1. fluorinated rutile SnO2(110), with 9.3 F per nm², reaction Sn(CH3)3* + F* + Al(CH3)3(g) → Sn(CH3)4* + AlF(CH3)2(g) at a top Sn atom (originally bonded to 5 O and 1 F), 1.29 nm² cell: ωB97M-V//r²SCAN+rVV10 (remark: not checked against measurements; a state may be metastable; sensitive to the slab's thickness; the last uptake includes an O atom's return to its site) reaction energy of ligand uptake 0.66 eV
2. orthorhombic antipolar HfO₂ (space group No. 61, Pbca) containing yttrium on 12.5% of its cation sites and charge-balancing oxygen vacancies on 3.12% of its O sites, stress-free, Hf₂₈Y₄O₆₂ SQS supercell, one configuration: r²SCAN+rVV10 CN_eff(Y) 6.7, average bond distance of Y to its bonded neighbors 2.281 Å, CN_eff(Hf) 6.6, average bond distance of Hf to its bonded neighbors 2.126 Å, CN_eff(O) 3.4, average bond distance of O to its bonded neighbors 2.137 Å
3. BH₂F* dissociation to BH₂* + F* at the (111) surface of rhodium: harmonic transition-state theory on r²SCAN+rVV10//rev-vdW-DF2 (remark: the same calculation in rev-vdW-DF2 missed its lab check on barriers; the path may rise further; only an estimate, as no saddle converged; the slab's lower magnetic state isn't used) log₁₀ of the forward rate constant kf (s⁻¹) at 200 °C 12.2, log₁₀ of the forward rate constant kf (s⁻¹) at 300 °C 12.2, log₁₀ of the forward rate constant kf (s⁻¹) at 400 °C 12.2, log10 of the reverse rate constant in s⁻¹ at 300 °C, per site at unit coverages 5.1, base-10 logarithm of the reactive sticking coefficient at 300 °C -0.5
4. gallium nitride, Co interstitial (Coᵢ), charge +1, spin 1, about C3v symmetry, nucleus: N with 4 Ga at 1.94 to 2.06 Å and 1 Co at 2.13 Å, 2.13 Å from the atom with the most spin, mean of 3 alike: DD-PBE0 on HSE06 geometries isotropic part of the nitrogen-14 hyperfine tensor 6.18 MHz, b(¹⁴N) in A∥ = a + 2b 0.91 MHz, ¹⁴N NQCC 0.62 MHz, ∫(ρ↑ − ρ↓) dV over the atom's Voronoi cell 0.014 electrons